r2SCAN+rVV10 gives a top Hf atom (originally bonded to already come out onto the surface, 6.3 Å from its site, and has 6 F) carrying 3 C2H5 (the surface has 3 F fewer) on F-covered monoclinic HfO2(-111), 18.3 F atoms/nm² (after surface restructuring, in a cell of 1.31 nm²) (remark: the surface has many rebuilt forms, and lower ones may exist; the surface is metastable, as it has a lower form) a net Bader charge on the Hf atom of 2.43 e, a summed ligand Bader charge of -1.57 e, a displacement of the Hf atom toward the vacuum of 0.08 Å, a shortest bond length between the Hf atom and the surface of 2.25 Å and a number of remaining Hf–surface bonds of 3.

PBE0-D3(BJ)/SMD//B3LYP-D4 with no outer waters and a literature proton hydration energy gives the reaction [TaF2(OH)4]⁻(aq) ⇌ [TaOF2(OH)3]²⁻(aq) + H⁺(aq) (remark: the same calculation in ωB97M-V/SMD missed its lab check; the method's mean absolute error on like measurements is 4.1 log units) an acid dissociation constant (pKa) at 25 °C of 12.5.